S4 W1 Zr1 in #187; r2SCAN (remark: doubtful); DOS within ~0.2 eV of E$_{F}$: 0.145 states/eV per atom
Cd1 Pb2 Se1 Te2 in #107, under biaxial strain of +3% in the (001) plane, other dimensions fixed; PBE (remark: doubtful); DOS within ~0.2 eV of E$_{F}$: 0.052 states/eV per atom
HfCoPtSi2 in Cmme, on the lattice of HfCoNiSi2; LDA; DOS within ~0.2 eV of E$_{F}$: 0.454 states/eV per atom
Ni3 Pd1 in #166; vdW-DF; DOS within ~0.2 eV of E$_{F}$: 1.581 states/eV per atom; average electron speed at the Fermi level: 2.583 10⁵ m/s; electron spin polarization in an energy window around E$_{F}$: -76.47 %; maximum local spin moment: 0.688 μ_B
Au1 Pd1 Sn8 in #21, +1.6% strain along [010], no Poisson relaxation; PBE; DOS within ~0.2 eV of E$_{F}$: 0.394 states/eV per atom
Hf1 N2 Zr1 in #187; PBE; DOS within ~0.2 eV of E$_{F}$: 0.281 states/eV per atom; average electron speed at the Fermi level: 5.673 10⁵ m/s
Ba2 Mo1 O6 Ti1 in #123, -1.5% (001) biaxial strain; PBE; DOS within ~0.2 eV of E$_{F}$: 0.233 states/eV per atom; strain energy E$_{s}$: 6.519 meV/atom; direction-averaged in-plane stress σ$_{ip}$ (positive for tension): -5.264 GPa
As1 Ni1 Te1 in #71; LAK; DOS within ~0.2 eV of E$_{F}$: 0.549 states/eV per atom
Mn1 Ni1 in #166; AM05; DOS within ~0.2 eV of E$_{F}$: 1.711 states/eV per atom; average electron speed at the Fermi level: 2.718 10⁵ m/s; maximum local spin moment: 0.302 μ_B
C1 V1 W1 in #31, +1.6% strain along [100], no Poisson relaxation; r2SCAN; DOS within ~0.2 eV of E$_{F}$: 0.517 states/eV per atom
Co1 Ge1 Ir1 in #194; revPBE; DOS within ~0.2 eV of E$_{F}$: 0.688 states/eV per atom
Al4 Ca1 Si4 Sr1 in #10, -3% (001) biaxial strain; PBE (remark: doubtful); DOS within ~0.2 eV of E$_{F}$: 0.098 states/eV per atom
Se2 Zn1 in #194; r²SCAN+rVV10 (remark: doubtful); DOS within ~0.2 eV of E$_{F}$: 0.723 states/eV per atom
ζ′-Au$_{5}$Sn; PW91; DOS within ~0.2 eV of E$_{F}$: 0.290 states/eV per atom
Ni2 Pd1 Pt1 in #139; r²SCAN+rVV10; DOS within ~0.2 eV of E$_{F}$: 1.168 states/eV per atom; average electron speed at the Fermi level: 3.046 10⁵ m/s; electron spin polarization in an energy window around E$_{F}$: -70.78 %; maximum local spin moment: 0.929 μ_B
N3 Ru2 Zr1 in #139; revTPSS; DOS within ~0.2 eV of E$_{F}$: 0.479 states/eV per atom; electron spin polarization in an energy window around E$_{F}$: -27.67 %; maximum local spin moment: 0.582 μ_B
PtCoSi2 in Pmc21, -1.2% uniaxial strain along [100]; PBEsol; DOS within ~0.2 eV of E$_{F}$: 0.261 states/eV per atom
CuPt-ordered Ga$_{2}$AsSb in #160, -1.5% (0001) biaxial strain; PBEsol; DOS within ~0.2 eV of E$_{F}$: 0.025 states/eV per atom; strain energy E$_{s}$: 5.116 meV/atom; direction-averaged in-plane stress σ$_{ip}$ (positive for tension): -2.083 GPa
Ir2GeSi in Pmn21; LDA; DOS within ~0.2 eV of E$_{F}$: 0.513 states/eV per atom
ZnCdAl in P4mm, -3% uniaxial strain along [110]; SCAN; DOS within ~0.2 eV of E$_{F}$: 0.256 states/eV per atom; average electron speed at the Fermi level: 10.72 10⁵ m/s
Ag3 Cd2 In3 in #187; PBEsol; DOS within ~0.2 eV of E$_{F}$: 0.312 states/eV per atom
4H-Ag in P63/mmc, started as P63/mmc; SCC-DFTB (tight binding); DOS within ~0.2 eV of E$_{F}$: 0.339 states/eV per atom; average electron speed at the Fermi level: 11.52 10⁵ m/s; energy relative to the face-centred cubic (fcc) structure: 1.80 meV/atom
Au1 Li1 Sn1 Zn1 in #216, under an applied pressure of 6 GPa; r²SCAN+SOC; DOS within ~0.2 eV of E$_{F}$: 0.198 states/eV per atom; average electron speed at the Fermi level: 10.58 10⁵ m/s
Pt1 Si1 in #221, fixed CoSi cell; r2SCAN; DOS within ~0.2 eV of E$_{F}$: 0.200 states/eV per atom; average electron speed at the Fermi level: 12.48 10⁵ m/s